DFT results

PBEsol ΔSCF on r²SCAN+rVV10 geometries predicts that an N atom (bonded to 2 C and Zr; one of 2 alike) of intact adsorbed Zr(NMe2)4 on amorphous HfO2 with 6.7 OH groups/nm² (adsorbate coverage of 0.84 per nm²) (remark: its lab check passed, but had no case like this; one small patch, and a learned potential made the glass; at best metastable, as a reacted form is lower; a bond of the surface opens) has a core-level N 1s binding energy (from the vacuum level of the adsorbate-free surface, calibrated to one measured line) of 402.31 eV. r²SCAN ΔSCF on r²SCAN+rVV10 geometries gives a surface N atom (bonded to H and Si, and to W of the adsorbate; accepting an H bond from N, donating an H bond to N; level with the adsorbate-free surface's top heavy atom) beside the adsorbed product of the step N-H* + W(NtBu)2(NMe2)2 → N-W(NtBu)2(NMe2)* + HNMe2 on β-Si3N4(0001) (6.0 NH2/nm², 6.0 NH/nm²) (adsorbate coverage of 0.67 per nm²) (remark: its lab check passed, but had no case like this; the product may have lower forms) a core-level N 1s binding energy (from the vacuum level of the adsorbate-free surface, calibrated to one measured line) of 400.90 eV, a core-level N 1s binding-energy shift (relative to the substrate's own line) of 0.49 eV, an initial-state part of the N 1s shift (relative to the substrate's own line) of 0.64 eV and a final-state (screening) part of the N 1s shift (relative to the substrate's own line) of -0.15 eV. RPBE ΔSCF on r²SCAN+rVV10 geometries predicts that an N atom (in C2H6N; bonded to 2 C, and to 2 Mo of the surface) of the adsorbed product of the step Ta(NMe2)5 → Ta(NMe2)4* + NMe2* on bare (110)-oriented molybdenum surface (adsorbate coverage of 0.89 per nm²) (remark: its lab check passed, but had no case like this; the product may have lower forms) has a core-level N 1s binding energy (from the Fermi level, calibrated to one measured line) of 398.62 eV. PBEsol ΔSCF on r²SCAN+rVV10 geometries gives an N atom (bonded to 2 C and Hf) of intact adsorbed HfCp(NMe2)3 on dried amorphous SiO2, with strained, exposed Si and 1.4 free OH per nm² (coverage 0.69 per nm²) (remark: its lab check passed, but had no case like this; one small patch, and a learned potential made the glass; the surface is metastable, as it has a lower form; partly dissociated, with a bond stretched by over 18%) a core-level N 1s binding energy (from the vacuum level of the adsorbate-free surface, calibrated to one measured line) of 404.46 eV. PBEsol ΔSCF on r²SCAN+rVV10 geometries gives an N atom (in C6H18HfN3; bonded to 2 C and Hf; one of 3 alike) of the adsorbed product of the step Si-H* + Hf(NMe2)4 → Si-Hf(NMe2)3* + HNMe2 on hydrogen-terminated 4H-SiC(0001) with a single Si–H bond on every outermost Si atom (adsorbate coverage of 1.02 per nm²) (remark: its lab check passed, but had no case like this; the product may have lower forms) a core-level N 1s binding energy (from the vacuum level of the adsorbate-free surface, calibrated to one measured line) of 403.43 eV. r²SCAN ΔSCF on r²SCAN+rVV10 geometries gives an N atom (bonded to 3 C, and to Ru of the surface) of intact adsorbed NEt3 on bare Ru(0001) (coverage 0.99 per nm²) (remark: its lab check passed, but had no case like this) a core-level N 1s binding energy (from the Fermi level, calibrated to one measured line) of 399.89 eV. PBEsol ΔSCF on r²SCAN+rVV10 geometries predicts that a surface N atom (bonded to H and Al, and to Hf of the adsorbate; accepting an H bond from N; level with the adsorbate-free surface's top heavy atom) beside the adsorbed product of the step N-H* + Hf(NMe2)4 → N-Hf(NMe2)3* + HNMe2 on (10-10) surface of AlN with one NH2 group bound to each outermost aluminum atom and one hydrogen atom to each outermost nitrogen atom (adsorbate coverage of 1.08 per nm²) (remark: its lab check passed, but had no case like this; the product may have lower forms) has a core-level N 1s binding energy (from the vacuum level of the adsorbate-free surface, calibrated to one measured line) of 400.21 eV and a core-level N 1s binding-energy shift (relative to the substrate's own line) of -0.73 eV. PBEsol ΔSCF on r²SCAN+rVV10 geometries gives an N atom (in C6H18N3Si; bonded to 2 C and Si) of reacted SiH(NMe2)3 (split into C6H18N3Si (on Ir) and H (on Ir)) on bare (111)-oriented iridium surface (adsorbate coverage of 0.98 per nm²) (remark: its lab check passed, but had no case like this; other products may be lower; the hole is probably overscreened in this small cell) a core-level N 1s binding energy (from the Fermi level, calibrated to one measured line) of 398.61 eV. r²SCAN ΔSCF on r²SCAN+rVV10 geometries gives an N atom (bonded to 2 H and N, and to Zn of the surface; donating an H bond to O; one of 2 alike) of intact adsorbed N2H4 on InGaZnO4 (amorphous, bare surface) (adsorbate coverage of 0.86 per nm²) (remark: its lab check passed, but had no case like this; one small patch, and a learned potential made the glass) a core-level N 1s binding energy (from the vacuum level of the adsorbate-free surface, calibrated to one measured line) of 407.56 eV. PBEsol ΔSCF on HSE06 geometries predicts that an N atom (bonded to 3 Si at 1.69 to 1.85 Å; 1.7 Å from the defect's centre; 0.8 Å into the 4H-SiC from the interface) at a Si dangling bond (backed by two C and one N) (charge +1; 0.9 Å into the 4H-SiC from the interface) in a stack of SiO2/4H-SiC(11-20) structure after nitridation (remark: atoms' shifts narrowly missed their lab check; one small model of the interface) has a core-level N 1s binding energy (from the valence band maximum of 4H-SiC, calibrated to one measured line) of 397.74 eV. RPBE ΔSCF on r²SCAN+rVV10 geometries gives a surface N atom (bonded to 6 Ti; 2.3 Å below the surface's top heavy atom; one of 12 alike) of (111)-oriented TiN with O on every N site of the next growth layer and H attached to one of every three such O atoms (remark: its lab check passed, but had no case like this; an idealized termination) a core-level N 1s binding energy (from the Fermi level, calibrated to one measured line) of 397.34 eV and a core-level N 1s binding-energy shift (relative to the substrate's own line) of 0.13 eV. r²SCAN ΔSCF on r²SCAN+rVV10 geometries gives an N atom (bonded to 2 C and Si, and to Rh of the surface; one of 2 alike) of intact adsorbed SiH(NMe2)3 on bare (111)-oriented rhodium surface (adsorbate coverage of 1.01 per nm²) (remark: its lab check passed, but had no case like this; partly dissociated, with a bond stretched by over 18%; at best metastable, as a reacted form is lower) a core-level N 1s binding energy (from the Fermi level, calibrated to one measured line) of 398.18 eV.